Calculated properties

According to DFT (r2SCAN), NiRh2Zn8 (Immm, #71) has an interband contribution to ε_2 at 3 eV of 10 and an interband contribution to ε_2 at 5 eV of 8.3.

According to DFT (r2SCAN), La6SnBi (P4/mmm, #123) has an interband contribution to ε_2 at 0.5 eV of 62, an interband contribution to ε_2 at 0.75 eV of 56, an interband contribution to ε_2 at 1 eV of 50, an interband contribution to ε_2 at 1.25 eV of 28, an interband contribution to ε_2 at 1.5 eV of 17 and an interband contribution to ε_2 at 2 eV of 16.